indium gallium oxide (amorphous, 1 In per 5 Ga), O atom (bonded to 4 Ga; 2.64 Å from the defect) at interstitial H (charge -1; as H on metal; nearest metals Ga at 1.6 Å, Ga at 2.1 Å, In at 2.9 Å, Ga at 3.0 Å and Ga at 3.0 Å); HSE06 on r2SCAN geometries (remark: such values missed their lab check; a learned potential made the glass; usually not the lowest form at this charge); nuclear quadrupole coupling constant C_Q of ¹⁷O -1.84 MHz